DFT (r2SCAN) gives CdZn3Te4 (space group Pmm2) an enthalpy of formation of -0.56 eV atom⁻¹. r2SCAN+D3(BJ)-ATM gives trigonal Hf$_4$S$_6$Se$_4$Zr (space group P3m1) an enthalpy of formation of -1.75 eV atom⁻¹. DFT-PBEsol predicts that orthorhombic AlPtY$_2$ (space group Amm2) has an enthalpy of formation of -0.81 eV atom⁻¹. GAM predicts that hexagonal Ir$_2$Sc$_3$Sn$_3$ (space group P$\bar{6}$2m) has an enthalpy of formation of -0.58 eV atom⁻¹. BLYP gives orthorhombic CN$_2$TiW$_2$ (space group Amm2) (remark: doubtful: it includes the strain energy of another functional's geometry) an enthalpy of formation of -0.60 eV atom⁻¹. hybrid DFT (HSE06) predicts that tetragonal BaGa$_3$Pd (space group I4mm) (remark: doubtful: it includes the strain energy of another functional's geometry) has an enthalpy of formation of -0.62 eV atom⁻¹. DFT (r2SCAN) gives orthorhombic C$_3$Ge$_2$Si$_6$Sn (space group Fmm2) an enthalpy of formation of 0.37 eV atom⁻¹. DFT (r2SCAN) predicts that FrNS3 (space group R3m) has an enthalpy of formation of -0.06 eV atom⁻¹. MACE-MPA-0 (machine-learned potential) gives cubic AsAuSr$_2$ (space group Fm$\bar{3}$m) an enthalpy of formation of -0.96 eV atom⁻¹. PET-OMat-S (machine-learned potential) predicts that RbNaMg2Bi2 (space group P4mm) has an enthalpy of formation of -0.40 eV atom⁻¹. DFT-PBEsol predicts that trigonal CuIrNi (space group P3m1) has an enthalpy of formation of 0.08 eV atom⁻¹. DFT (r2SCAN) gives tetragonal CuW$_4$ (space group I4/m) an enthalpy of formation of 0.33 eV atom⁻¹.